First-principles data

According to PET-OMat-S (machine-learned potential), LuNi₄Sb₂Y (P6̄m2) ((1,1) superlattice) has an incompressibility of 114 GPa.